First-principles data

Calculations on fluorite-type lanthanum dihydride with PBEsol yield a resistivity of a square wire of width 8 nm at 300 K of 31.9 uOhm cm.

With PBEsol, we obtain for Cu₅Al in P6̄2m a resistivity of a square wire of width 8 nm at 300 K of 11.1 uOhm cm.

With PBEsol, we obtain for Hf₃Te₂ in I4/mmm a resistivity of a square wire of width 8 nm at 300 K of 66.0 uOhm cm.

With PBEsol, we obtain for LaAlSi in P63/mmc a resistivity of a square wire of width 8 nm at 300 K of 62.8 uOhm cm.

Calculations on BaRh₂Si₂ in I4/mmm with PBEsol yield a resistivity of a square wire of width 8 nm at 300 K of 26.7 uOhm cm.

With PBEsol, we obtain for Ba2Al2GeSi in P-6m2 a resistivity of a square wire of width 8 nm at 300 K of 104.0 uOhm cm.

With PBEsol, we obtain for ScRh₂In in Fm3̄m a resistivity of a square wire of width 8 nm at 300 K of 53.2 uOhm cm.

Calculations on LiRhIn2 in Fm-3m with PBEsol yield a resistivity of a square wire of width 8 nm at 300 K of 20.2 uOhm cm.

With PBEsol, we obtain for Pt₂CuZn in P4/mmm a resistivity of a square wire of width 8 nm at 300 K of 15.6 uOhm cm.

Calculations on MgPt2Be in P4/mmm with PBEsol yield a resistivity of a square wire of width 8 nm at 300 K of 13.6 uOhm cm.

Calculations on Y₂AsS in R3̄m with PBEsol yield a resistivity of a square wire of width 8 nm at 300 K of 37.6 uOhm cm.

Calculations on LaAuAl₄Ge₂ in R3̄m with PBEsol yield a resistivity of a square wire of width 8 nm at 300 K of 34.0 uOhm cm.